Simulation summary

cadmium zinc selenide Cd4ZnSe5 in I-4, under biaxial strain of -3.6% in the (001) plane by r2SCAN => directional harmonic mean hole mass ⟨1/mh*⟩⁻¹ 0.233 m_e, strain energy 12.35 meV per atom, mean in-plane stress (negative in compression) -1.958 GPa
C4H4N6S2 in C2/c, under an applied pressure of 4 GPa by HSE06+D3(BJ) (remark: doubtful) => directional harmonic mean hole mass ⟨1/mh*⟩⁻¹ 2.112 m_e
C2As2F12N2Te4 in P21/c, at 4 GPa by BEEF-vdW (remark: doubtful) => directional harmonic mean hole mass ⟨1/mh*⟩⁻¹ 2.663 m_e
tin magnesium oxide SnMgO2 in P2_1/m by r2SCAN => directional harmonic mean hole mass ⟨1/mh*⟩⁻¹ 1.310 m_e
C4H12F4O2Se2Sn2 in P-1, uniaxial strain ∥ [100]: +2.4%, transverse dimensions constant by PBEsol+D3(BJ) (remark: doubtful: the cell may not be fully relaxed) => directional harmonic mean hole mass ⟨1/mh*⟩⁻¹ 2.610 m_e
C18H16Cl2N4Pd in P-1, under an applied pressure of 2 GPa by EV93 (remark: doubtful) => directional harmonic mean hole mass ⟨1/mh*⟩⁻¹ 6.293 m_e
Pb2LaTaO6 in R-3 by PBEsol (remark: doubtful) => directional harmonic mean hole mass ⟨1/mh*⟩⁻¹ 0.721 m_e
Al5Ga2P6As in R3m by PBEsol => directional harmonic mean hole mass ⟨1/mh*⟩⁻¹ 0.368 m_e
C4H10Br2CuN10 in P-1, under an applied pressure of 2 GPa by HSEsol (remark: doubtful) => directional harmonic mean hole mass ⟨1/mh*⟩⁻¹ 2.253 m_e
ScZn3AlO6 in R3m by LDA => directional harmonic mean hole mass ⟨1/mh*⟩⁻¹ 1.080 m_e
macedonite (lead(II) titanate), +1.5% shear deformation between [110] and [001] by PBEsol (remark: doubtful: it relaxed to a cell whose proportions differ from the given one's by over 8%) => directional harmonic mean hole mass ⟨1/mh*⟩⁻¹ 0.478 m_e, strain energy 0.489 meV per atom, shearing stress 0.825 GPa
Al2GaPAs2 in Imm2, +6.75% shear strain between [100] and [001] by rev-vdW-DF2 => directional harmonic mean hole mass ⟨1/mh*⟩⁻¹ 0.217 m_e, strain energy 17.58 meV per atom, shearing stress 3.699 GPa
CdAs2 (cadmium diarsenide) in I4_122, under biaxial strain of -0.8% in the (100) plane by r2SCAN (remark: doubtful) => directional harmonic mean hole mass ⟨1/mh*⟩⁻¹ 0.211 m_e; vs measured: unstrained CdAs2 (tetragonal, I4122): hole mass = 0.346 m_e (single crystal, transverse, cyclotron resonance)
Al3BP3Sb in Amm2 by r2SCAN => directional harmonic mean hole mass ⟨1/mh*⟩⁻¹ 0.283 m_e
Rb4BeAsP in R3m, at the lattice parameters of Cs4BeAsP by PBEsol => directional harmonic mean hole mass ⟨1/mh*⟩⁻¹ 1.948 m_e
Ag2InBS4 in I-4 by optPBE-vdW => directional harmonic mean hole mass ⟨1/mh*⟩⁻¹ 0.803 m_e
CoNb2O6 (cobalt(II) niobate) in P4_2/mnm by r2SCAN (remark: doubtful) => directional harmonic mean hole mass ⟨1/mh*⟩⁻¹ 3.543 m_e
CsRb3P2I10 in Pmm2 by PBEsol => directional harmonic mean hole mass ⟨1/mh*⟩⁻¹ 1.454 m_e
Na6AsPS8 in Pm, -2% uniaxial strain along [001] by SG4 (remark: doubtful) => directional harmonic mean hole mass ⟨1/mh*⟩⁻¹ 2.771 m_e
paraelectric lithium metaniobate by vdW-DF => directional harmonic mean hole mass ⟨1/mh*⟩⁻¹ 1.843 m_e
aluminum gallium antimonide Al4GaSb5 in I-4 by mBJ => directional harmonic mean hole mass ⟨1/mh*⟩⁻¹ 0.206 m_e
strontium platinum chloride SrPtCl6 in R-3m by LDA (remark: doubtful) => directional harmonic mean hole mass ⟨1/mh*⟩⁻¹ 2.853 m_e
CsSrBi intermetallic in P4/nmm, under an applied pressure of 2 GPa by mBJ (remark: doubtful) => directional harmonic mean hole mass ⟨1/mh*⟩⁻¹ 0.973 m_e
strontium yttrium oxide Sr2Y2O5 in P4/mmm by v2-sregTM (remark: doubtful) => directional harmonic mean hole mass ⟨1/mh*⟩⁻¹ 1.293 m_e
lithium magnesium titanium sulfide Li2MgTiS4 in I-4 by PBEsol => directional harmonic mean hole mass ⟨1/mh*⟩⁻¹ 1.464 m_e
RbCaSbI6 in P312 by r2SCAN (remark: doubtful) => directional harmonic mean hole mass ⟨1/mh*⟩⁻¹ 7.565 m_e
C12H10CuN12 in P-1, +1.5% biaxial strain parallel to (001), zero out-of-plane strain by r2SCAN+D3(BJ) (remark: doubtful) => directional harmonic mean hole mass ⟨1/mh*⟩⁻¹ 2.856 m_e
strontium bismuth sulfide SrBi2S4 in R-3m by r2SCAN+D4 => directional harmonic mean hole mass ⟨1/mh*⟩⁻¹ 0.914 m_e
AgAlSe2O8 in C2/m by HLE17 (remark: doubtful) => directional harmonic mean hole mass ⟨1/mh*⟩⁻¹ 4.486 m_e
Ga2AlB2As5 in Cm, under biaxial strain of +1% in the (010) plane by AK13 => directional harmonic mean hole mass ⟨1/mh*⟩⁻¹ 0.244 m_e
C48H20Cl4 in P-1 by optB86b-vdW => directional harmonic mean hole mass ⟨1/mh*⟩⁻¹ 4.627 m_e
Ti3Br2Cl4 in P3m1 by LDA => directional harmonic mean hole mass ⟨1/mh*⟩⁻¹ 0.902 m_e